Calculated properties

| Formula | Space group | System | Method | Remark | Result |
|---|---|---|---|---|---|
| Co5Mo2Rh | Amm2 | - | DFT-PBEsol | - | density of states within about 0.2 eV of the Fermi level 0.787 states/eV per atom; spin polarisation near the Fermi level -0.50 %; largest spin moment on one atom 0.483 μB |
| Au2Ba4CNRh2 | I4/mmm | - | WC | - | density of states within about 0.2 eV of the Fermi level 0.322 states/eV per atom |
| AuSn | P4/mmm | - | PBEsol+SOC | - | density of states within about 0.2 eV of the Fermi level 0.441 states/eV per atom; mean Fermi velocity 11.66 10⁵ m/s |
| C4TaTi2V3 | P-3m1 | 8 GPa | DFT-r2SCAN | - | density of states within about 0.2 eV of the Fermi level 0.437 states/eV per atom; spin polarisation near the Fermi level 16.00 %; largest spin moment on one atom 0.785 μB |
| LuMgNi2P2 | P-3m1 | - | PBEsol+SOC | - | density of states within about 0.2 eV of the Fermi level 0.430 states/eV per atom |
| BaGeRhSr | R3m | (0001)-plane biaxial strain: -2% | DFT-r2SCAN | - | density of states within about 0.2 eV of the Fermi level 0.978 states/eV per atom; energy relative to the unstrained cell 8.288 meV/atom; mean in-plane stress, positive in tension -1.895 GPa |
| Mo2Te6Ti | C2/m | - | optB88-vdW | - | density of states within about 0.2 eV of the Fermi level 0.412 states/eV per atom |
| AuSnSb | F-43m | - | AM05 | doubtful | density of states within about 0.2 eV of the Fermi level 0.359 states/eV per atom |
| Sc5Sb4Se | I4/m | - | DFT-r2SCAN | - | density of states within about 0.2 eV of the Fermi level 0.261 states/eV per atom |
| Ru2Y3Zn4 | C2/m | - | r²SCAN+SOC | - | density of states within about 0.2 eV of the Fermi level 0.575 states/eV per atom |
| TiCrAs2 | Pmc21 | - | r²SCAN+SOC | - | density of states within about 0.2 eV of the Fermi level 0.590 states/eV per atom; largest spin moment on one atom 2.974 μB; largest orbital moment on one atom, in size 0.010 μB |
| C4NNb5 | R-3m | - | r²SCAN+SOC | - | density of states within about 0.2 eV of the Fermi level 0.372 states/eV per atom |
| B4Nb3Ta | Pm-3m | under uniaxial strain of -1.6% in the [110] direction | DFT-PBEsol | - | density of states within about 0.2 eV of the Fermi level 0.217 states/eV per atom; energy relative to the unstrained cell 3.601 meV/atom; uniaxial stress, positive in tension -5.979 GPa |
| CuPd | R-3m | - | r²SCAN-L | - | density of states within about 0.2 eV of the Fermi level 0.468 states/eV per atom; mean Fermi velocity 6.251 10⁵ m/s |
| Ag3Cu4Pt | Pmm2 | (100)-plane biaxial strain: +1% | DFT-r2SCAN | - | density of states within about 0.2 eV of the Fermi level 0.230 states/eV per atom; energy relative to the unstrained cell 0.981 meV/atom; mean in-plane stress, positive in tension 1.154 GPa |
| AuNaTe2 | C2/m | +2% (001) biaxial strain, out-of-plane dimension fixed | DFT-HSE06 | - | density of states within about 0.2 eV of the Fermi level 0.144 states/eV per atom |